Simulation summary

r²SCAN+rVV10 gives monoclinic P21/c ZrO2 doped with 6.25% Ge on the cation sites (in-plane cell vectors of the polar phase's (001) plane scaled by +1% biaxial strain, own orientation of lowest energy, one special quasi-random Zr30Ge2O64 cell) an effective coordination number of Ge of 5.6, a mean bond length of Ge of 1.919 Å, an effective coordination number of Zr of 6.5, a mean bond length of Zr of 2.128 Å, an effective coordination number of O of 3.3 and a mean bond length of O of 2.112 Å.